crystal; system; theory; shortest nonbonded distance from H of the adsorbed species to Ru of the substrate surface [angstrom]; largest C-H bond length change upon adsorption [angstrom]
CH₄/H(1 ML, fcc)/Ru(0001); coverage 0.99 per nm², intact; r2SCAN+rVV10; 3.55; 0.002